Computed values

HISS run on cassiterite (tin dioxide), oxygen-site carbon, total magnetic moment 0 μB for q = 0 and 1 μB for q = -1 (remark: one charge is never the lowest (negative U); a lower electronic state was found) finished: mass-weighted displacement ΔQ between the charge states (0/-1) = 2.02 amu^½ Å, largest displacement of an atom between the charge states (0/-1) = 0.09 Å
r2SCAN with half a core hole run on amorphous In-Ga-Zn oxide (In:Ga:Zn = 3:2:1), hydroxyl's O at interstitial H (charge +1) (remark: such values missed their lab check; a learned potential made the glass; some sites include a lasting rearrangement of the glass) finished: onset of the O K-edge absorption (where the cross-section reaches 0.25 Mb, with 1 eV broadening, calibrated to ZnO's measured peak, mean over 32 sites) = 533.54 eV, onset of the O K-edge absorption (where the cross-section reaches 0.25 Mb, with 1 eV broadening, calibrated to ZnO's measured peak, lowest of 32 sites) = 532.40 eV, onset of the O K-edge absorption (where the cross-section reaches 0.25 Mb, with 1 eV broadening, calibrated to ZnO's measured peak, highest of 32 sites) = 534.37 eV, scatter (1σ) of the onset of the O K-edge absorption (over 32 sites) = 0.45 eV, onset of the O K-edge absorption (where the cross-section reaches 0.25 Mb, with 1 eV broadening, calibrated to ZnO's measured peak, mean over the 3 sites where it's bonded to 1 Ga and 1 Zn) = 534.05 eV, onset of the O K-edge absorption (where the cross-section reaches 0.25 Mb, with 1 eV broadening, calibrated to ZnO's measured peak, mean over the 4 sites where it's bonded to 2 In) = 533.13 eV
transition-state theory on r2SCAN+rVV10 run on a-As₂Se₃, reaction Se-Se + HF → Se-F + H-Se of one molecule with one Se-Se bond, selected Se–Se bond, r = 2.35 Å, low TS energy, attacked Se bound to 1 Se and 1 As, leaving Se bound to 1 Se and 1 As at 92° to the bond (remark: not checked against measurements; a learned potential made the glass; other bonds change too; may be several orders of magnitude too high; the highest of 2 saddles; the attacked bond doesn't fully break; a higher saddle may lie on the way; no tunnelling or back reaction) finished: log10 of the rate constant in s⁻¹ (once the molecule is beside the bond, 25 °C) = -18.8, log10 of the rate per bond in s⁻¹ (in equilibrium with the gas at 1 bar, 25 °C) = -18.9
PBEsol at r2SCAN's lattice run on HZO in Pc, #7, oxygen-site nitrogen neighboring hafnium-site gallium, polar orthorhombic phase, Hf and Zr in alternate (001) planes, charge +3, at a 3-fold site of O, C1 symmetry, local vibrational mode: the highest of 2 found about its light atoms (remark: its lab check passed, but had no case like this; further local modes may be missing) finished: harmonic wavenumber = 1199 cm-1
HISS run on rutile titanium dioxide in P4₂/mnm, #136, titanium-site osmium, total magnetic moment 1 μB for q = +3 and 2 μB for q = +2 (remark: depends on the cell's size; the host also self-traps holes; such values missed their lab check) finished: vertical emission energy if radiative (hole capture at charge +2) = 0.41 eV, vertical photoionization energy (hole release from charge +3) = 2.14 eV
rev-vdW-DF2 run on splitting of AlH(CH₃)₂* into AlH(CH₃)* and CH₃* on the aluminum-terminated (100) face of RuAl already carrying 13.0 adsorbed fluorine atoms per square nanometer, cell cross-section 1.07 nm^2 (remark: this method puts whole depositions too far uphill; the surface itself rearranges; a bond is so stretched that an adsorbate may be little more than its pieces; the layer rearranges into a higher form than its reference, and a lower one may exist) finished: reaction energy (each species adsorbed separately) = -1.88 eV
r2SCAN+rVV10 run on adsorbate-free Mo (110) facet, N atom (bonded to 2 C and Si, and to Mo of the surface) of intact adsorbed SiH3(NEt2), surface concentration Γ = 0.89 nm⁻² (remark: at best metastable, as a reacted form is lower) finished: bond length N-C = 1.49 Å, bond length N-Si = 1.85 Å, bond length N-Mo (to the surface) = 2.33 Å, height above the adsorbate-free surface's top heavy atom = 2.4 Å
DD-r2SCAN run on quartz (silica) in P3₂21, #154, interstitial sodium neighboring silicon-site gallium, ground-state structure at each charge state q (remark: the supercell may bias an open shell's anisotropy; not checked against measurements) finished: lowest principal value of the elastic dipole (positive if it expands the crystal) (charge +1, Fermi level at the valence band top) = -1.4 eV, middle principal value of the elastic dipole (positive if it expands the crystal) (charge +1, Fermi level at the valence band top) = 5.0 eV, highest principal value of the elastic dipole (positive if it expands the crystal) (charge +1, Fermi level at the valence band top) = 10.3 eV
PBE0-D3(BJ) on a saddle from the learned potential OrbMol-v2 run on vapor-phase ligand metathesis of GaF₃ with SnCl₄ giving GaClF₂ and SnCl₃F (remark: not checked against measurements; DFT didn't confirm this saddle) finished: transition-state electronic energy relative to the separated reactants (singlet path, step 2 of 2) = -71.0 kJ/mol
ωB97M-V//ωB97X-D3(BJ) run on reactant complex of the gas-phase protolysis Ru(acac)2(CO)2 + N2H4 → Ru(NH2NH)(acac)(CO)2 + Hacac, singlet; Hacac: acetylacetone (enol), acac: acetylacetonate (remark: not checked against measurements) finished: enthalpy at 298 K relative to the separated reactants = -29.5 kJ/mol
r2SCAN+rVV10 run on MgSe₂Zn in P4̄m2, #115, selenium-site antimony, atomically ordered alloy finished: distance from the Sb atom to its nearest neighbour, Zn (charge +3) = 2.60 Å, displacement of the Sb atom from the lattice site (charge +3) = 1.70 Å, distance from the Sb atom to its nearest neighbour, Zn (charge +2) = 2.62 Å, displacement of the Sb atom from the lattice site (charge +2) = 0.91 Å
PBE0-D3(BJ)//ωB97X-D3(BJ) run on gaseous Ir(HCOO)Cl2 (remark: the singlet is spin-contaminated, so the true gap may be twice this; strong spin-orbit coupling is left out) finished: energy of the singlet relative to the triplet = 28.6 kJ/mol
HSE06 on r2SCAN geometries run on a-InGaZnO (In:Ga:Zn = 10:1:1), O atom (bonded to 3 In and 1 Ga; 3.28 Å from the defect) at an O vacancy (charge +2; the missing O was bonded to 2 In and 1 Zn; nearest metals Zn at 2.2 Å, In at 2.3 Å, In at 2.9 Å, Ga at 3.0 Å and In at 3.6 Å) (remark: such values missed their lab check; a learned potential made the glass) finished: quadrupole coupling C_Q of ¹⁷O = 2.71 MHz
r2SCAN meta-GGA run on amorphous oxide of In and Zn in the atomic ratio 1:5, Zn atom (bonded to 4 O; 2.81 Å from the defect) at an O vacancy holding one H (charge +1; as H on metal; the missing O was bonded to 2 In and 2 Zn; nearest metals Zn at 2.0 Å, In at 2.2 Å, Zn at 2.3 Å, In at 2.4 Å and In at 2.8 Å) (remark: not checked against measurements; a learned potential made the glass; without the cell's charged background, about 0.2 eV higher per unit of positive charge; with the core hole its sign may differ) finished: initial-state Zn 1s binding-energy shift (relative to its element's mean in the defect-free film) = 0.07 eV, initial-state Zn 1s binding-energy shift (relative to the same atom without the defect) = 0.12 eV
HSE06 hybrid DFT run on Ge vacancy with added H near the interface of pseudomorphic Si0.5Ge0.5 on Si(001), 3.5 Å from interface 1 on the Si₀.₅Ge₀.₅ side (remark: one site in one model; this method missed its lab check) finished: isotropic Si-29 hyperfine coupling of the atom with the most spin (charge state 0) = -348.3 MHz
BEEF-vdW on rescaled rev-vdW-DF2 geometries run on inward hydrogen diffusion at ZrSi₂(021) (Si-terminated), lattice axes ordered c < a < b, the least strongly bound of 9.8 H/nm² adsorbed atoms (6 per cell), the others staying on the surface, from its preferred surface site down to its preferred site in the top 2.58 Å (remark: not checked against measurements) finished: overall barrier (without zero-point energy) = 1.26 eV
ωB97M-V/C-PCM//B3LYP-D4 run on the aqueous cleavage of the Si-O bond of Si(OH)F2-OSiH3 (a cluster model of SiO2) by acid hydrolysis with H3O⁺, 4 further explicit waters, etchant at 1 mol/L, associative path (remark: this method missed its lab check; probably too high, as the hydronium must stay beside the bond) finished: Gibbs energy barrier at 25 °C (largest rise from the reactants or any minimum reached first) = 69.1 kJ/mol, log10 of the Eyring rate per bond in s⁻¹ (25 °C, 1 mol/L of etchant) = 0.7
r2SCAN+rVV10//rev-vdW-DF2 run on TiCl* → Ti* + Cl* elementary step on the (110) facet of Al₃Ti (Al termination, 10.7 C/nm² precoverage), cell cross-section 1.4 nm^2 (remark: the same calculation in rev-vdW-DF2 missed its lab check on clean surfaces' barriers; the layer has a lower arrangement that the search missed; the surface itself rearranges; may include a further rebuilding of the surface) finished: energy of the transition state less that on the clean surface, both relative to the gas = -2.86 eV
PBEsol on HSE06 geometries run on 4H-silicon carbide, silicon-site phosphorus neighboring carbon-site chlorine, 4H polytype, charge +1, spin 1/2, on the hexagonal site of C and the hexagonal site of Si, about Cs symmetry, nucleus: Si with 3 C at 1.83 Å and 1 Cl at 2.46 Å, with the most spin finished: net spin on the atom (in its Voronoi cell) = 0.238 electrons
r2SCAN molecular dynamics run on GaAs(100)-(2×2), ending in As dimers with one H each, recoil ejection of H from the surface, outermost H atom with 1 H-As bond to the surface, 3.245 eV recoil along the outward surface normal, 1.28 nm² cell, 0 K, single trajectory finished: greatest force pulling the H back = 2.87 eV/Å, rise of the H at the greatest force = 0.53 Å, angle of its flight from the normal (as the H comes clear) = 19 degrees, kinetic energy of its lateral motion (as the H comes clear) = 0.02 eV, kinetic energy of the slab (as the H comes clear) = 0.02 eV, largest displacement in the slab (as the H comes clear) = 0.03 Å
HSE06 on r2SCAN geometries run on amorphous oxide of Ga and Zn in the atomic ratio 1:2, O atom (bonded to 2 Ga and 2 Zn at 1.90 to 2.09 Å), melt-quench model no. 4, without defects (remark: such values missed their lab check; a learned potential made the glass) finished: quadrupole coupling C_Q of ¹⁷O = 2.61 MHz
r2SCAN meta-GGA run on zinc oxide, oxygen-site phosphorus, charge 0, Cs symmetry, atom: the defect's P, with 4 Zn as neighbours (remark: may depend on the cell's size and k-points) finished: single-atom (Einstein) wavenumber (stiffest axis, with all other atoms held) = 331 cm-1, single-atom (Einstein) wavenumber (middle axis, with all other atoms held) = 327 cm-1, single-atom (Einstein) wavenumber (softest axis, with all other atoms held) = 318 cm-1
ωB97M-V//r2SCAN+rVV10 run on ZnF₂(110) + 1 ZnF₂ unit, reaction Zn* + 2 F* + 2 H(Me2amd)(g) → Zn(Me2amd)2(g) + 2 HF(g) (Me2amd = N,N'-dimethylacetamidinate) at the added Zn atom (originally bonded to 5 F), 1.65 nm^2 surface supercell (remark: r2SCAN+rVV10 missed its lab check on which materials etch) finished: overall reaction energy per atom removed = 2.37 eV
binary-encounter-Bethe (BEB) theory on G0W0 levels//ωB97X-D3(BJ) run on gaseous RhCp(C2Me2), name: (2-butyne)(cyclopentadienyl)rhodium (remark: not checked against measurements) finished: total electron-impact ionization cross section at 8 eV = 0.0542 Å², total electron-impact ionization cross section at 10 eV = 1.53 Å², total electron-impact ionization cross section at 12 eV = 3.52 Å², total electron-impact ionization cross section at 15 eV = 6.92 Å², total electron-impact ionization cross section at 20 eV = 13.5 Å², total electron-impact ionization cross section at 30 eV = 22.5 Å²
GGA-PBEsol run on aluminum arsenide in F4̄3m, #216, (111)[112̄] shear superimposed on a constant hydrostatic tensile stress of 2 GPa, other stress components relaxed, stress and strain relative to the hydrostatic state finished: true shear stress (at 42% shear strain) = 4.99 GPa
PBEsol ΔSCF on HSE06 geometries run on nitrided SiO₂/4H-SiC(112̄0), Si atom (bonded to 4 C at 1.88 to 1.91 Å; 4.5 Å from the defect's centre; 6.8 Å into the 4H-SiC from the interface) at interstitial H (charge +1; 4.8 Å into the 4H-SiC from the interface) in a stack (remark: atoms' shifts narrowly missed their lab check; one small model of the interface; the frozen core made Si's shifts 12% too large in test molecules) finished: core-level Si 2p binding-energy shift (relative to the same atom without the defect) = 0.35 eV, initial-state part of the Si 2p shift (relative to the same atom without the defect) = 0.36 eV, final-state (screening) part of the Si 2p shift (relative to the same atom without the defect) = -0.01 eV
transition-state theory on r2SCAN+rVV10 run on lone Co adatom on the Ge-alloyed Al(111) surface, with Ge in 25% of top-layer sites (remark: not checked against measurements; the adatom is metastable, as it's lower once it enters or rearranges the surface; functionals disagree on its spin; the added element's arrangement is assumed; the prefactor is assumed, and may be tenfold off; only a scale, as the barrier is under 3 kT) finished: rate per path of exchange with a surface atom (25 °C) = 1.4e+12 s⁻¹, rate per path of exchange with a surface atom (100 °C) = 1.9e+12 s⁻¹, rate per path of exchange with a surface atom (250 °C) = 2.6e+12 s⁻¹, rate per path of exchange with a surface atom (400 °C) = 3.2e+12 s⁻¹
HSE06 hybrid DFT run on A-type lanthanum oxide, oxygen-site carbon, μ_tot(q = +3) = 1 μB, μ_tot(q = +2) = 2 μB, q = +3 in a metastable atomic configuration (remark: one charge is never the lowest (negative U); such values missed their lab check) finished: emission width at 0 K (electron capture at charge +3) = 0.48 eV
binary-encounter-Bethe (BEB) theory on G0W0 levels//ωB97X-D3(BJ) run on gaseous InEtCl, name: chloro(ethyl)indium (remark: not checked against measurements) finished: total electron-impact ionization cross section at 8 eV = 0.0136 Å², total electron-impact ionization cross section at 10 eV = 0.299 Å², total electron-impact ionization cross section at 12 eV = 1.09 Å², total electron-impact ionization cross section at 15 eV = 2.96 Å², total electron-impact ionization cross section at 20 eV = 6.23 Å², total electron-impact ionization cross section at 30 eV = 10.5 Å²
HSE06 hybrid DFT run on alpha-alumina in R3̄c, #167, aluminum-site rhodium, charge -1, spin 1/2, about C1 symmetry, nucleus: O with 3 Al at 1.82 to 1.99 Å and 1 Rh at 2.07 Å, 2.07 Å from the atom with the most spin finished: isotropic ¹⁷O hyperfine coupling a = -14.5 MHz, axial ¹⁷O hyperfine coupling b (A∥ = a + 2b) = -2.54 MHz, quadrupole coupling eQVzz/h of ¹⁷O = 2.75 MHz, field-gradient asymmetry η = 0.64, net spin on the atom (in its Voronoi cell) = 0.010 electrons, net s spin on the atom (in its PAW sphere) = 0.002 electrons
rev-vdW-DF2 run on CH₃Cl(ads) → CH₃(ads) + Cl(ads) on Al-terminated NiAl(100) (remark: not checked against measurements) finished: reaction energy (each species adsorbed separately) = -2.64 eV
ωB97M-V//ωB97X-D3(BJ) run on reaction MoCl₅(NiPr₂)(g) → MoCl₅(g) + NiPr₂(g) (remark: not checked against measurements; spin-contaminated) finished: bond dissociation energy at 0 K = 1.08 eV